Computed values

CuCmO2 (P63/mmc)
functional: r2SCAN+U
bulk modulus K: 115 GPa

Hf₄AlSe₄S₄ (F4̄3m, #216)
functional: r2SCAN+rVV10, from the optical spectrum
ωp,intra: 1.84 eV

Ta₂Au₃Cu₃Te₈ (R3m, #160)
functional: HSE06
computed smallest direct band-gap energy Eg,dir: 1.87 eV

Mg₂LiSbP (Cm, #8)
functional: rev-vdW-DF2
net magnetization: 0.00 Bohr magnetons per atom

Sn₄InSb₇ (P2₁/m, #11)
functional: r2SCAN+rVV10, for the best-conducting or the mean polarisation
remark: above a zero of ε1 at 0.45 eV that is too damped to count
lowest plasmon energy ħω_p (highest-conductivity or averaged polarization): 14.60 eV

AuBa₂P(111) surface (Cmcm, #63)
functional: r2SCAN+rVV10
ionisation energy: 2.55 eV

calcium niobium oxynitride (CaNbO₂N) (Pmc2₁, #26)
functional: r2SCAN
net magnetization: 0.00 Bohr magnetons per atom

PON (I212121)
functional: r2SCAN, static, by perturbation theory
maximum co-polarised NLO coefficient d in the static limit: 2.83 pm/V
static Kurtz–Perry effective NLO coefficient dKP: 2.07 pm/V

Zn₂HgSe₃ (Imm2, #44), bands: hse06, direction: fastest, kelvin: 300, field: 100, length: 50
functional: ensemble Monte Carlo (on r2SCAN's valleys corrected by HSE06)
maximum of the electron velocity–field curve: 1.74 10⁷ cm/s
electric field to reach 90% of the maximum electron drift velocity: 15 kV/cm
electron peak-velocity field: 20 kV/cm
electron drift velocity reduction from E_peak to 2E_peak: 34 %
electron vd (100 kV/cm): 0.68 10⁷ cm/s
average energy per electron in an electric field of 100 kV/cm: 1.183 eV

MAX-phase GaTi₂N(101̄0) surface
functional: r2SCAN
surface energy γ: 1.76 J m-2

ε-VO(PO4) (Cc)
functional: r2SCAN
maximum directional lattice thermal conductivity at 300 K from the Boltzmann transport equation with r2SCAN: 9.00 W/(m K)

Rb2Nb3W3O14F4 (Pmm2)
functional: r2SCAN, for the best-conducting or the mean polarisation
lowest plasmon energy ħω_p (highest-conductivity or averaged polarization): 1.83 eV

NbKTe₂ (P2₁/m, #11)
functional: HSE06
computed bandgap: 0.00 eV

Be₄MoC₃ (P6₃/mmc, #194)
functional: r2SCAN
shear modulus: 248 GPa
Young's modulus E: 560 GPa

SnGa₄Te₉ (P4, #75)
functional: r2SCAN+rVV10
bulk modulus K: 24 GPa

PtHg2 (P-3m1), (0001) surface
functional: r2SCAN+rVV10
WF: 4.38 eV